Computed values

formula & space group & case & functional & remark & result \\
\hline
neutral Zr atom interacting with a neutral Pb atom in vacuum & - & lowest-energy state found, zero impact parameter, as a function of c.m. collision energy & scalar-relativistic LDA & not checked against measurements; lacks spin-orbit coupling, which matters here & minimum internuclear distance at a collision energy of 1 eV 2.045 Å; minimum internuclear distance at a collision energy of 3 eV 1.960 Å; minimum internuclear distance at a collision energy of 10 eV 1.782 Å; minimum internuclear distance at a collision energy of 30 eV 1.548 Å; minimum internuclear distance at a collision energy of 100 eV 1.251 Å \\
Heusler ScCu2In & Fm-3m & - & PBEsol + Boltzmann transport & the same calculation in r2SCAN missed its lab check & phonon contribution to the electrical resistivity at 295 K 14.1 μΩ·cm; phonon contribution to the electrical resistivity at 373 K 17.9 μΩ·cm; phonon contribution to the electrical resistivity at 673 K 32.0 μΩ·cm \\
wurtzite-type AlN with calcium substituted on 4.17% and zirconium on 4.17% of the cation sites & - & zero stress, one Al$_{44}$Ca$_{2}$Zr$_{2}$N$_{48}$ special quasirandom structure (SQS), single-domain & hybrid DFT (HSE06) & not checked against measurements & piezoelectric constant e$_{33}$ 1.75 C m⁻²; piezoelectric constant e$_{31}$ -0.63 C m⁻²; piezoelectric constant e$_{15}$ -0.33 C m⁻²; e$_{31}$,f -1.26 C m⁻² \\
bare amorphous InGaZnO4 & - & C atom (bonded to 3 H and Ga; C-Ga 1.95 Å) of intact adsorbed GaMe3, coverage 0.86 per nm² & r2SCAN on r2SCAN+rVV10 geometries & one small patch, and a learned potential made the glass; at best metastable, as a reacted form is lower & ground-state partial charge on C from Bader analysis -0.38 e; Bader charge of C with the core hole (hole charge included) -1.20 e; core-hole-induced increase in the adsorbate's Bader electron count (overestimates CT) 0.17 \\